Q: What does PBE give for EuV2As2 (I4/mmm)?
A: The magnetization M is 1.35 Bohr magnetons per atom.

Q: What does r²SCAN+U give for Li2CrO3 (P21/m)?
A: The magnetization M is 0.00 Bohr magnetons per atom.

Task: estimate the r²SCAN result for FeRhIr (P4mm).
Answer: magnetization M 0.00 Bohr magnetons per atom

Q: What does r²SCAN give for PaUHf (P63/mmc)?
A: The magnetization M is 0.00 Bohr magnetons per atom.

Q: What does PBE give for Rh2ZrGa (I4/mmm)?
A: The magnetization M is 0.00 Bohr magnetons per atom.

Q: What does r²SCAN+U give for LiMoO3 (Cc) (remark: the magnetic order is undecided)?
A: The magnetization M is 0.00 Bohr magnetons per atom.

Q: What does r²SCAN give for antifluorite K2PdCl6?
A: The magnetization M is 0.00 Bohr magnetons per atom.

Q: What does r²SCAN give for Mg2AlCr3Te8 (P-4m2)?
A: The magnetization M is 0.65 Bohr magnetons per atom.

Task: estimate the r²SCAN+rVV10 result for K2Zn(CO3)2 (R-3m).
Answer: magnetization M 0.00 Bohr magnetons per atom

Task: estimate the r²SCAN0 result for NaLiCl2 (P4/nmm).
Answer: magnetization M 0.00 Bohr magnetons per atom

Q: What does r²SCAN+U give for Li3Cr2O5 (P-1)?
A: The magnetization M is 0.00 Bohr magnetons per atom.

Q: What does r²SCAN+rVV10 give for PdAl2S4 (I4/m)?
A: The magnetization M is 0.00 Bohr magnetons per atom.

Task: estimate the HSE06 result for LiGaSi2N4 (Cc).
Answer: magnetization M 0.00 Bohr magnetons per atom

Q: What does r²SCAN give for K2SrSn4 (Cmc21)?
A: The magnetization M is 0.00 Bohr magnetons per atom.

Q: What does r²SCAN give for Hf2Mo3Os (P63/mmc)?
A: The magnetization M is 0.00 Bohr magnetons per atom.

Task: estimate the r²SCAN result for CaIrSiO5 (C2/c).
Answer: magnetization M 0.00 Bohr magnetons per atom

Task: estimate the r²SCAN result for Fe2CoNi (Fm-3m).
Answer: magnetization M 2.20 Bohr magnetons per atom

Q: What does r²SCAN give for Pd2Th3O8 (I4/mmm)?
A: The magnetization M is 0.00 Bohr magnetons per atom.

Q: What does PBE give for CsLiWO4 (R3)?
A: The magnetization M is 0.00 Bohr magnetons per atom.

Q: What does r²SCAN give for SmCuO3 (Pnma) (remark: 4f moments left out)?
A: The magnetization M is 0.00 Bohr magnetons per atom.

Task: estimate the r²SCAN+U result for Fe2Cr2O3F6 (R-3c).
Answer: magnetization M 0.00 Bohr magnetons per atom

Q: What does PBE give for Ni5Al3Si2 (R-3m)?
A: The magnetization M is 0.00 Bohr magnetons per atom.

Q: What does r²SCAN+rVV10 give for HfGeTe4 (Cmc21)?
A: The magnetization M is 0.00 Bohr magnetons per atom.

Task: estimate the r²SCAN+rVV10 result for NiZrS2 (C2/m).
Answer: magnetization M 0.00 Bohr magnetons per atom